First-principles data

crystal & space group & system & functional & volume per atom [A^3/atom] \\
\hline
Ga3O4 & No. 227 & +1.6% uniaxial strain along [001] & MACE-MPA-0 (machine-learned potential) & 11 \\